formula, symmetry, case, functional, remark, result
[MoO(C₅H₇O₂)(OH)₂(H₂O)](aq), -, "distorted octahedral, doublet, ligand bound by 2 carbonyl O; ligand, in any protonation state: acetylacetonate", ωB97M-V/SMD//B3LYP-D4 with no outer waters, -, E_HOMO -8.867 eV; LUMO energy (may be a diffuse state) -0.088 eV; continuum solvation energy -102.1 kJ mol⁻¹; dipole moment 8.39 D
bare Al(111) substrate, -, "ordered monolayer of the phosphonic acid C11H25O3P (R-PO(OH)2 → RPO3H* + ½ H2, R = undecyl), 4.84 molecules per nm², 1 per cell", r2SCAN+rVV10 on rev-vdW-DF2 geometries, not checked against measurements, surface work function prior to functionalisation 4.21 eV
"In-Ga-Zn oxide (amorphous, 2:1:2 metal atomic ratio)", -, "Zn atom (bonded to 4 O; 2.32 Å from the defect) at an O vacancy (charge 0; the missing O was bonded to 1 In and 3 Zn; nearest metals Zn at 1.5 Å, In at 1.9 Å, Zn at 2.3 Å, Zn at 2.5 Å and Zn at 3.7 Å)", HSE06 on r2SCAN geometries, such values missed their lab check; a learned potential made the glass, electric quadrupole interaction constant C_Q(⁶⁷Zn) -22.9 MHz
decomposition of surface-bound MoCl₅ to surface-bound MoCl₄ and Cl on Mo(321) already carrying 7.2 Cl adatoms per nm², -, 1.11 nm² cell, optB88-vdW//rev-vdW-DF2, "this method puts whole depositions too far uphill; the layer rearranges into a higher form than its reference, and a lower one may exist; an adsorbed state may be short-lived; it may split as it lands", reaction energy for separately adsorbed reactants and products -1.79 eV
monoclinic HfO2, P21/c, "vacancy of O next to interstitial H, on the O site with 3 Hf neighbours at a mean 2.08 Å, net spin 1 μB at charge +2 and 0 μB at charge +1, in a metastable form at charge +2", HISS, one charge is never the lowest (negative U); the pair isn't bound at some charges, configuration coordinate displacement ΔQ for the +2/+1 transition 3.54 amu^½ Å; largest single-atom relaxation between charge states +2 and +1 0.16 angstrom
m-zirconium dioxide, -, "Nb_Zr–V_O center, charge 0, spin 1/2, on the O site with 4 Zr at a mean 2.21 Å, about C1 symmetry, nucleus: Zr with 6 O at 2.03 to 2.31 Å, 3.35 Å from the atom with the most spin", HSE06, hardly checked against measurements for such a metal; the isotropic part is numerically unsure by about 3 MHz; the isotropic part lacks core polarization, a_iso(⁹¹Zr) 8.62 MHz
isolated Ag atom adsorbed on the bare (101̄0) facet of wurtzite ZnO, -, -, rev-vdW-DF2, the same calculation in r2SCAN+rVV10 missed its lab check on metal adatoms, adatom binding energy relative to the free atom (negative = bound) -1.151 eV
fluorine-terminated rutile SnO₂(110) at 9.3 F nm⁻², -, "reaction Sn* + 4 F* + PMe3(g) → Sn vacancy + SnF4(PMe3)(g) at a top Sn atom (originally bonded to 5 O and 1 F), 1.29 nm² cell", HSE06-D3(BJ)//r2SCAN+rVV10, not checked against measurements; sensitive to the slab's thickness, total reaction energy per atom removed 4.23 eV
bixbyite indium(III) oxide, -, "Ga_In–Mo_In center, charge +2, spin 1/2, on the In site with 6 O at a mean 2.19 Å and the In site with 6 O at a mean 2.19 Å, about C1 symmetry, nucleus: O with 1 Mo at 1.95 Å and 3 In at 2.29 to 2.32 Å, 1.95 Å from the atom with the most spin", HSE06, -, principal component of A(¹⁷O) with the smallest absolute value 3.82 MHz; intermediate-magnitude principal value of the ¹⁷O hyperfine tensor 5.32 MHz; oxygen-17 hyperfine interaction tensor eigenvalue farthest from zero -18.8 MHz; core-polarization contribution to the ¹⁷O isotropic hyperfine coupling constant 4.22 MHz
"initially bare Si(100), with buckled dimers (p(2×2)), after adsorbing 13.5 F per nm²", -, "removal of one surface atom as SiF3(g), 1.18 nm² cell", rev-vdW-DF2//r2SCAN+rVV10, "not checked against measurements; a rebuilt layer, which a real surface needn't reach; an upper bound", "E_removal (easiest site found, any ligands from the surface) 2.68 eV"
oxidation of the In–P bond in the InP cluster model In(OH)₂(H₂O)-PH₂ by H₂O₂ in aqueous solution, -, "1 further explicit water, etchant at 1 mol/L, multistep oxidation", ωB97M-V/C-PCM//B3LYP-D4, this method missed its lab check; includes the metal's uptake of water; the metal may hold too few waters, "G(reactant complex) − G(separated reactants) at 25 °C -9.2 kJ mol⁻¹; free energy of the first intermediate with respect to the isolated reactants, after oxidant splitting with the bond intact and no new non-aqua group on the metal, 25 °C -309.7 kJ mol⁻¹; free energy of the second transition state (formation of the In–O bond) relative to the isolated reactants at 25 °C -305.2 kJ mol⁻¹; Gibbs energy of the second intermediate relative to the separated reactants (with the bond whole and a new group other than water on the metal after the oxidant has split, 25 °C) -317.9 kJ/mol; Gibbs energy of the third intermediate relative to the separated reactants (with the bond whole and a new group other than water on the metal after the oxidant has split, 25 °C) -299.6 kJ/mol; Gibbs free energy of the fourth transition state (In-P bond cleavage) relative to the separated reactants at 25 °C -287.3 kJ mol⁻¹"
AlN(101̄0) with each topmost Al capped by one NH₂ and each topmost N by one H, -, "etch step *Al + *NH + HF(g) + HF(g) → *Al-F + *NH-H + HF(g) (HF splitting its H-F bond over Al and NH, with a second HF as the proton's relay), 0.93 nm² cell", r2SCAN+rVV10, not checked against measurements; a higher saddle may lie on the way; other bonds change too; the saddle covers only a later part of the step; the saddle covers only part of the step, E(TS) − E(adsorbed products) 0.08 eV
shorted MIM capacitor with a wurtzite AlN(0001) dielectric and Pt(111) electrodes, -, "8 cation planes thick, fcc Pt strained to fit the film, abrupt single-domain model, with 1/3 N removed and 1/3 O added for each outermost cation at its top interface, polarized toward the top interface", r2SCAN+rVV10, not checked against measurements; an electrode reconstructed; an electrode reconstructed in the reference capacitor; includes any change in the interface's reconstruction, "ΔE relative to the stoichiometric interface, N₂ and O₂ references at 0 K, uncorrected -3.21 eV per N replaced"
an extra Cl atom in amorphous Ru72B28, -, "mean over cells, without zero-point energy", RPBE on rescaled r2SCAN geometries, "not checked against measurements; a most stable site has a host atom moved to another place, and a lower one may have been missed; one hop may have a higher saddle; leaves out a cell with no converged saddle; for H in metallic glasses such barriers are mostly above the measured ones; a learned potential made the glass", "Ea,diff 2.42 eV"
clean (101̄0)-oriented GaN surface, -, "B atom (in B2H6; bonded to 3 H, and to N of the surface) of reacted B2H6 (rearranged), coverage 1.01 per nm²", r2SCAN+rVV10, other products may be lower, distance from B to its nearest bonded H neighbour 1.20 angstrom; largest bonded B–H distance 1.43 angstrom; r(B_ads–N_surf) 1.52 angstrom; vertical position with respect to the top non-H surface atom prior to adsorption 1.5 angstrom
ligand redistribution TaH₂Br₃(g) + SiH₄(g) → TaH₃Br₂(g) + SiH₃Br(g), -, -, ωB97X-D3(BJ), -, new Ta–H bond length in the first product 1.74 angstrom; Mayer bond order of the first product's new tantalum–hydrogen bond 0.97; Hirshfeld partial charge on the Ta atom of the first product 0.46 e; new Si–Br bond length in the second product 2.21 angstrom; Mayer's bond order for the new silicon-bromine bond in the second-listed product 1.13; charge on the silicon centre in the second product by Hirshfeld partitioning 0.31 e
SiCl4 adsorbed on Ru/Si-terminated CsCl-type RuSi(110) precovered with 12.3 O per nm², -, 0.97 nm² cell, rev-vdW-DF2, the surface itself rearranges; the layer rearranges into a lower form than its reference; an adsorbed state may be short-lived; the layer has a lower arrangement that the search missed; the search may have missed a lower arrangement of the layer; may include a further rebuilding of the surface, q_Bader(ads) 0.01 e; ΔΦ_ads -0.05 eV; ω_max of the adsorbate (harmonic) 592 cm-1
Cl substituting for Cu at the coincidence interface of Al-terminated θ-CuAl2(001) with Ta-terminated WC-type TaN(0001), -, "one solute atom per 1.08 nm², matched at 3:15 surface cells, rotated by 15°, TaN strained by 0.1% and -3.7%", r2SCAN, "not checked against measurements; an idealized interface, with no sites tried inside the TaN; a lower, rearranged form isn't counted; may depend strongly on the coverage; the host has moments that may be an artifact; the conductor would break within itself first; the fracture surfaces are metastable", "free-surface segregation energy from its most stable form, off the lattice sites beside an empty Cu site, in bulk CuAl2 (negative if bound) (solute on the CuAl2 fracture surface) -3.74 eV"
bixbyite-structure Y₂O₃(111) fluorinated to 3.1 F per nm², -, "reaction Y(NMe2)* + F* + HNMe2(g) → Y(NMe2)2* + HF(g) at a top Y atom (originally bonded to 3 O and 3 F), 1.94 nm² cell", ωB97M-V//r2SCAN+rVV10, not checked against measurements; a state may be metastable, ligand uptake energy (negative = exothermic) 2.09 eV
Nb, Im-3m, "Ag migration by the vacancy mechanism, on Nb's site, paired with a vacancy of Nb", PBEsol on r2SCAN geometries, not checked against measurements, "3D migration barrier 0.90 eV; highest transition-state energy among the impurity hops, referenced to the ground-state impurity–vacancy complex 0.90 eV; solute–vacancy binding enthalpy at 0 K (positive when the pair is bound) 0.20 eV"
gas-phase oxidative-addition pathway from Rh(CH₂CHCH₂)(CO)₂ + PH₃ to RhH(CH₂CHCH₂)(PH₂)(CO)₂, -, -, PW6B95-D3(BJ)//ωB97X-D3(BJ), "the same calculation in ωB97M-V missed its lab check on activation energies; part of the path wasn't followed, so the barrier may be higher", H(TS) − ΣH(isolated reactants) at 298 K for the singlet path 43.6 kJ mol⁻¹
decomposition of surface-bound CH₃CHCH₂ to surface-bound CH₂CHCH₂ and H on Si-terminated IrSi(011) (b < a < c) bearing an Si precoverage of 15.3 per nm², -, 1.57 nm² cell, rev-vdW-DF2, "the barrier may be too high, as the path starts above the reactants' lowest state; the layer is metastable", C-H bond length in the transition state (breaking bond) 1.43 angstrom; magnitude of the TS imaginary frequency with the slab atoms held fixed 688 cm-1; q_Bader(ads) at the TS -0.73 e; zero-point vibrational energy correction to the forward reaction barrier -0.18 eV
"elementary step *HCHO → *HCO + *H on the Si/Ti-terminated (131) facet of TiSi₂ (C54 structure, a < b < c)", -, -, harmonic transition-state theory on r2SCAN+rVV10//rev-vdW-DF2, the same calculation in rev-vdW-DF2 missed its lab check on barriers, "log10 of the rate constant of the forward reaction in s⁻¹ at 200 °C 5.5; log10 of the rate constant of the forward reaction in s⁻¹ at 300 °C 6.8; log10 of the rate constant of the forward reaction in s⁻¹ at 400 °C 7.7; log10 of the site-normalized backward rate constant in s⁻¹ at unit coverages, 300 °C 7.0; log10 of the reactive sticking coefficient at 300 °C 0.0"
In-Ga-O in the amorphous phase (In:Ga at. ratio 1:2), -, "In atom (neighbours O at 2.02, 2.10, 2.10 and 2.55 Å; H at 1.84 Å; nearest metal Ga at 2.99 Å; 1.84 Å from the defect) at an O vacancy holding one H (charge 0; as H on metal; the missing O was bonded to 2 In and 2 Ga; nearest metals Ga at 1.8 Å, In at 2.0 Å, In at 2.3 Å, Ga at 2.5 Å and Ga at 3.7 Å)", HSE06 on r2SCAN geometries, not checked against measurements; a learned potential made the glass; it may ionize in a larger cell; this method's Ga and In couplings were 30 to 70% too small in two measured radicals; the isotropic part lacks core polarization; this form is never the stable one in HSE06, isotropic ¹¹⁵In HFCC 258 MHz; A_min(¹¹⁵In) (hyperfine principal value of smallest magnitude) 236 MHz; ¹¹⁵In hyperfine coupling tensor principal component (intermediate in magnitude) 238 MHz; ¹¹⁵In hyperfine interaction along the principal axis of strongest coupling 300 MHz
aqueous Si-Br bond hydrolysis in the halogen-etched Si model cluster Si(SiH₃)₃-Br, -, "1 further explicit water, in pure water, associative path", ωB97M-V/SMD//B3LYP-D4, "this method missed its lab check; rough, as its top isn't a saddle", "gas-phase electronic contribution to the activation free energy at 25 °C 228.7 kJ mol⁻¹; implicit-solvent correction to the activation free energy at 25 °C -207.2 kJ mol⁻¹; ZPE correction to the activation free energy at 25 °C 6.7 kJ mol⁻¹; ΔH‡_thermal (25 °C, excl. ZPE) -3.0 kJ mol⁻¹; −TΔS contribution to ΔG‡ at 25 °C 40.7 kJ mol⁻¹"
gaseous SbH(OtBu), -, name: (tert-butoxo)hydridoantimony, ωB97M-V//ωB97X-D3(BJ), not checked against measurements, EA_ad 1.25 eV
interstitial O₂ in an amorphous In–Ga–Zn oxide with atomic ratio In:Ga:Zn = 1:1:2, -, "at a site beside a void where it rests at charge 0 as a triplet O2 molecule, with O bonded to no metal, and O bonded to no metal, Fermi level at the conduction band minimum, against O2 gas", HISS, "a learned potential made the glass; not checked against measurements, and a related check on crystals missed; without dispersion; one site in one model", E_f (q = 0) 1.04 eV
In-Zn-O in the amorphous phase (In:Zn at. ratio 1:5), -, "O atom (bonded to 4 Zn at 1.89 to 1.98 Å), defect-free, quenched sample 3", LAK on r2SCAN geometries, such values missed their lab check; a learned potential made the glass, C_Q (e²qQ/h) of ¹⁷O -1.18 MHz
the reaction Rh(cyclo[C(CHCH3)CHCHCHCH])(chd)* → Rh(chd)* + cyclo[C(CHCH3)CHCHCHCH]* on Rh(100), -, "chd: 1,3-cyclohexadiene", harmonic transition-state theory on rev-vdW-DF2, "this method missed its lab check on barriers; a bond is so stretched that an adsorbate may be little more than its pieces; an adsorbate's ring lies on the surface, and has nearly left its metal; the barrier may be far too high, as the path may not begin at the reactant's lowest pose; the path may not begin at the reactant's pose; DFT didn't follow the whole path", log10 of the rate constant of the forward reaction in s⁻¹ at 200 °C 7.7; log10 of the rate constant of the forward reaction in s⁻¹ at 300 °C 8.6; log10 of the rate constant of the forward reaction in s⁻¹ at 400 °C 9.2
Cu_Ga point defect close to the interface of amorphous Al₂O₃ on amorphous InGaZnO₄, -, "0.5 Å into the amorphous InGaZnO4 from interface 2, at a site bonded to 5 O", TASK, one site in one model; shallow levels aren't counted, preferred charge state for a Fermi level at the valence band top of amorphous InGaZnO₄ 0.00 e; thermodynamically stable charge state for EF at the a-InGaZnO₄ CBM -1 e
the gas-phase addition MoO2(acac)2 + BCl3 → MoO(BCl2O)(acac)2Cl, -, acac: acetylacetonate, r2SCAN-D4//ωB97X-D3(BJ), not checked against measurements, "ΔHTS (298 K, singlet, step 2 of 2, vs. separated reactants) -33.4 kJ mol⁻¹"
Be-substituted polar orthorhombic Hf₀.₅Zr₀.₅O₂ with Be on 3.12% of cation sites and 1.56% of the O sites vacant to compensate it, -, "(111) film at -2% biaxial strain, one quasi-random Zr16Hf15BeO63 cell, uniform polarization reversal through the tetragonal structure", HSE06 on r2SCAN+rVV10 geometries, not checked against measurements; the tetragonal structure is distorted, polarization switching barrier 29.1 meV per formula unit